DFT results

DFT-r2SCAN gives Ag4CdSi2Te7 (space group C2) a formation energy from the elements of -0.17 eV per atom.
Boltzmann equation in r2SCAN+U predicts that monoclinic lanthanum dititanate (temperature: 300) has an average lattice thermal conductivity at 300 K (r2SCAN+U) of 1.94 W/m-K, a smallest principal value of the lattice thermal conductivity tensor at 300 K from the Boltzmann transport equation with r²SCAN+U of 1.21 W/m-K, a ratio of κph along the most conductive direction to that along the least conductive (300 K, Boltzmann equation, r²SCAN+U) of 1.99, a r2SCAN+U average phonon linewidth-to-frequency ratio at 300 K of 3.3 % and a relative contribution of phonon coherences to the lattice thermal conductivity at 300 K (BTE, r2SCAN+U) of 43.22 %.